compound	case	theory	remark	result
the reaction MoCl4* + B* → MoCl3* + BCl* on Mo(110)	-	RPBE//rev-vdW-DF2	this method puts whole depositions too far uphill	reaction energy with each species adsorbed separately 0.46 eV
the reaction cyclo[CH(O)CH2CH2CHCHCH]* → chd* + O* on Ru(10-11)	chd: 1,3-cyclohexadiene	optB88-vdW//rev-vdW-DF2	the same calculation in rev-vdW-DF2 missed its lab check	activation energy (E_a) relative to the adsorbed reactant state 0.45 eV
•Si≡O_3 centre near the Si(001)/SiO2 interface (model 2)	2.6 Å into the amorphous SiO2 from interface 1, total charge 0, reaction: Si-H + HF → Si-F + H2	HISS	one path at one site in one model; not checked against measurements	E_rel of the initial state (ref. charge-neutral passivated site alone and free HF) -0.16 eV; transition-state energy relative to the isolated neutral passivated site and gas-phase HF 1.56 eV; energy of the final state with respect to the neutral passivated site alone and a free HF molecule -1.34 eV; reaction energy for infinitely separated reactants and products -1.38 eV
gas-phase abstraction Pt(CH3)3Cp + H → Pt(CH2)(CH3)2Cp + H2	-	transition-state theory with Eckart tunneling on r²SCAN-D4//ωB97X-D3(BJ)	not checked against measurements	log₁₀ of the second-order rate constant (cm³ molecule⁻¹ s⁻¹) in the infinite-pressure limit at 100 °C -11.5; log₁₀ of the second-order rate constant (cm³ molecule⁻¹ s⁻¹) in the infinite-pressure limit at 200 °C -11.4; log₁₀ of the second-order rate constant (cm³ molecule⁻¹ s⁻¹) in the infinite-pressure limit at 300 °C -11.4; log₁₀ of the second-order rate constant (cm³ molecule⁻¹ s⁻¹) in the infinite-pressure limit at 400 °C -11.3